PBEsol on r²SCAN+rVV10 geometries run on rutile TiO2 supercell of 12 formula units containing 1 titanium vacancy and 4 P substituting for Ti, lowest in energy of the arrangements tried, relaxed to σ_ij = 0, C2 space group, indexed on the ideal rutile cell with a ≤ b (remark: this method missed its lab check; the rutile cell is partly reconstructed) finished: ε_∞ along a = 4.85, relative permittivity at optical frequencies for E ∥ b = 5.04, optical dielectric constant along the c axis = 4.79
HSE06 run on monoclinic ZrO2 (space group P21/c), Sc on Zr's site next to a vacancy of O, charge 0, spin 1/2, on the O site with 3 Zr at a mean 2.09 Å, about C1 symmetry, nucleus: O with 4 Zr at 2.16 to 2.28 Å, 2.21 Å from the atom with the most spin finished: ¹⁷O HFC principal value A_ii (lowest in magnitude) = -3.98 MHz, intermediate-magnitude principal value of the ¹⁷O hyperfine tensor = -4.11 MHz, largest-magnitude principal value of the ¹⁷O hyperfine tensor = -7.78 MHz, core contribution to the ¹⁷O Fermi contact term = 0.74 MHz
r²SCAN+rVV10 with HSE06 band edges run on zincblende GaSb (space group F-43m), K on the Ga site (remark: an unsure finite-size correction; spin-orbit coupling matters here, and is left out; a charge may not be stable) finished: charge-state transition level (-/2-) referenced to the VBM = 0.45 eV, charge-state transition level (-/2-) under the CBM = 0.43 eV
DD-PBE0 on HSE06 geometries run on wurtzite AlN (space group P63mc), Ge on Al's site next to Sc on Al's site, charge 0, spin 1/2, about C1 symmetry, nucleus: Sc with 4 N at 2.05 to 2.10 Å, part of the defect, 2.86 Å from the atom with the most spin (remark: transition-metal guests' couplings missed their lab check; this charge is never the stable one) finished: ⁴⁵Sc isotropic hfc constant = 25.1 MHz, axial anisotropic part b of the scandium-45 hyperfine tensor (A∥ = a + 2b) = 22.2 MHz
DD-PBE0 on HSE06 geometries run on monoclinic HfO2 (space group P21/c), W on the Hf site paired with the O self-interstitial, charge -1, spin 1/2, about C1 symmetry, nucleus: Hf with 8 O at 2.06 to 2.44 Å, 3.4 Å from the atom with the most spin (remark: hardly checked against measurements for such a metal; the isotropic part lacks core polarization) finished: ¹⁷⁷Hf Fermi contact hyperfine interaction = 26.4 MHz, ¹⁷⁷Hf anisotropic hyperfine parameter b (A∥ = a + 2b) = 0.64 MHz
binary-encounter-Bethe (BEB) theory on G0W0 levels//ωB97X-D3(BJ) run on gaseous AlMe2(OSiH3), name: dimethyl(siloxo)aluminium (remark: this method missed its lab check) finished: maximum total electron-impact ionization cross section = 15.2 Å²
PBEsol run on perovskite-type SrTiO3 in which calcium replaces 4 of the strontium atoms in 8 formula units, (111) thin film clamped to the SrRuO3 substrate lattice, modeled by one SQS in space group P1 (remark: not checked against measurements; the perovskite cell's tilts and polarity may come from its cation order) finished: energy of the strained cell relative to the stress-free cell = 15.3 meV per formula unit
RPBE run on NbN (space group Fm-3m), tensile axis ∥ [210], all other σ_ij = 0 (remark: in r2SCAN the structure is unstable, or nearly so, even before it's strained) finished: true tensile stress at 1% strain = 2.76 GPa, true tensile stress at 2.5% strain = 7.09 GPa, true tensile stress at 5% strain = 12.3 GPa, true tensile stress at 6.2% strain = 14.1 GPa, true tensile stress at 6.6% strain = 14.4 GPa, true tensile stress at 7% strain = 14.3 GPa
r2SCAN run on amorphous InGaZnO_x (In/Ga/Zn molar ratio 3/2/1), O atom (bonded to 1 In and 2 Ga; to 2 In and 2 Ga without the defect; 2.35 Å from the defect) at an O vacancy (charge +2; the missing O was bonded to 1 In, 1 Ga and 1 Zn; nearest metals Ga at 2.1 Å, Zn at 2.1 Å, In at 2.2 Å, Ga at 3.1 Å and Ga at 3.3 Å) (remark: such values missed their lab check; a learned potential made the glass) finished: ¹⁷O quadrupole coupling C_Q (eQV_zz/h) = 3.85 MHz, quadrupolar asymmetry parameter η_Q = 0.63
r²SCAN+rVV10 run on Sc in place of Zr at the 180° domain wall on (010) in polar orthorhombic (Pca21) ZrO2, with the tetragonal pattern reversed and the polar layers in register, which is locally Pbca, charge -1, defect at (0, 0, 0) of the non-polar parent's cell, one defect per 54 Å² of wall, wall moving with oxygen crossing the cation plane (remark: not checked against measurements; uncorrected for its images' field, which can attract the wall) finished: energy barrier for the DW to step through the point defect, easy direction of motion = 0.694 eV, migration barrier for the domain-wall step through the defect, harder direction = 0.695 eV, overall energy barrier for the domain wall to pass the defect, easier direction = 0.694 eV, overall energy barrier for the domain wall to pass the defect, harder direction = 0.695 eV
HSE06 on r²SCAN geometries run on amorphous Ga-Zn oxide (Ga:Zn = 1:1), Zn atom (bonded to 4 O; 2.59 Å from the defect) at interstitial H (charge -1; as a hydroxyl; nearest metals Ga at 2.5 Å, Ga at 2.6 Å, Zn at 2.6 Å, Zn at 2.9 Å and Zn at 3.4 Å) (remark: such values missed their lab check; a learned potential made the glass; metals trap two of the electrons; includes a lasting rearrangement of the glass; the sign means little, as η is near 1) finished: electric quadrupole interaction constant C_Q(⁶⁷Zn) = -26.8 MHz
HISS run on substitutional Hf on the Si site near the Si(001) surface covered with HfO2, 0.4 Å into the amorphous HfO2 from interface 2, the lower (001) face of Si against HfO2, at a site bonded to 2 O + 2 Si, Fermi level at the VBM of Si, against hcp Hf and Si (remark: one site in one model; includes a wider rearrangement of the stack; not converged with the cell's size; a hybrid's energy for a metal is a doubtful reference; not checked against measurements) finished: formation energy (q = +2) = -0.91 eV